According to r2SCAN, Ba2LaF7 [P21/c] has an average electron effective mass of 23.00 m_e.
According to r2SCAN, Mo2N [I41/amd] has a Mo 4d PDOS at EF (states/eV/Mo atom) of 0.89 and a N 2p PDOS at EF (states/eV/N atom) of 0.16.